AlC2Hf (space group P4/mmm, tetragonal) was studied in r2SCAN (remark: without LO-TO splitting), where its ω_max(Γ) equals 664 1/cm.
Cd3MgS4 (space group P-43m, cubic) was studied in PBEsol, where its calculated energy band gap equals 1.55 eV.
FePSe (space group Pmn21, orthorhombic) was studied in r2SCAN, where its volumetric mass density equals 6.169 g cm⁻³, its mean nearest-neighbor separation equals 2.275 Å, its unit-cell parameter a equals 3.238 Å, its unit-cell edge length b equals 4.839 Å, its c lattice constant equals 5.696 Å and its average Fe-site bond length (6 nearest neighbors) equals 2.321 Å. In experiments on FePSe (arsenopyrite type, P21/c), the density is 6.2 g/cm³ (298 K, X-ray density).
Al2BaSn3 (space group P6/mmm, hexagonal) was studied in WC (remark: doubtful), where its DOS within ~0.2 eV of EF equals 0.526 states/eV per atom.
Within r2SCAN, NOSb (space group I212121, orthorhombic) is found to have an atomic volume of 19.9 A^3/atom.
Mg6SSe2Te3 (space group Pm, monoclinic) was studied in LDA, where its atomic volume equals 28.5 A^3/atom.
La6Zn4AlGa (space group I4/mmm) was studied in PBEsol (remark: without LO-TO splitting), where its ω_max(Γ) equals 216 1/cm.
Within r2SCAN, Pb2Cd2S3Te (space group Cm) (+0.8% uniaxial strain along [010]) (remark: doubtful: this method may have relaxed the cell to another structure than the given one) is found to have a calculated energy band gap of 0.90 eV.
sphalerite-type cadmium selenide (+3% biaxial strain in the (111) plane, other dimensions held) was studied in PBEsol, where its energy relative to the unstrained structure equals 16.73 meV per atom and its mean in-plane normal stress in the tension-positive convention equals 3.123 GPa.
HfS3TeZr (space group Cm, monoclinic) (+0.75% biaxial strain in the (100) plane) was studied in vdW-DF2, where its energy relative to the unstrained structure equals 1.014 meV per atom and its mean in-plane normal stress in the tension-positive convention equals 0.859 GPa.
cubic perovskite barium zirconate was studied in r²SCAN+D3(BJ)-ATM, where its minimum optical phonon frequency ω_min at the Γ point (imaginary modes negative) equals 107.0 1/cm, its one-third of the trace of the high-frequency dielectric tensor equals 4.484, its zero-frequency electronic refractive index (directional average) equals 2.118 and its birefringence Δn (ne − no) equals 0.000. When it is measured, the electronic permittivity is 4.
HfPRh (space group P-62m, hexagonal) was studied in revTPSS, where its ΔEf equals -1.25 eV per atom.